DD-PBE0 on HSE06 geometries gives Ti on Hf's site next to a vacancy of O in HfO2 (Pca21) (charge -1, spin 1/2, on the O site with 4 Hf at a mean 2.18 Å, about C1 symmetry, nucleus: Hf with 6 O at 2.04 to 2.21 Å, 3.35 Å from the atom with the most spin) (remark: hardly checked against measurements for such a metal; the electron may be partly the host's own; the isotropic part lacks core polarization) a Hf-177 isotropic HFCC of -3.52 MHz and a ¹⁷⁷Hf dipolar HFC A_dip (A∥ = A_iso + 2A_dip) of 0.83 MHz.